r2SCAN predicts that the C interstitial at the coincidence interface between tetragonal WSi2(110) and Ta-terminated TaN(0001) (WC structure) (A = 0.71 nm² per solute, coincidence lattice of 4:9 surface meshes, azimuthal rotation 0.2°, TaN strained by 3.1% and 2.3%) (remark: not checked against measurements; an idealized interface, with no sites tried inside the TaN) has a segregation energy from an interstitial site in bulk WSi2 (negative if bound) (most stable site) of -4.56 eV.
RPBE gives C11b WSi2 (112)[1-10] symmetric tilt grain boundary containing interstitial H (area per solute atom of 0.82 nm²) (remark: not checked against measurements) a segregation energy from an interstitial site in bulk WSi2 (negative if bound) (most stable site) of -1.05 eV.